Hf on W's site beside a vacancy of Se in free-standing monolayer 2H-WSe2; HSE; most stable charge with Fermi level in mid gap -1 e; highest stable charge 0.00 e; lowest stable charge -2 e
substitutional Zr on the W site with an adjacent H adatom in freestanding single-layer 2H-WS2; dielectric-dependent range-separated hybrid r2SCAN; most stable charge with Fermi level in mid gap -1 e; highest stable charge 1 e; lowest stable charge -1 e
a vacancy of Mo in free-standing monolayer MoS2 (2H) under 2% biaxial compression; r2SCAN+rVV10; most stable charge with Fermi level in mid gap 0.00 e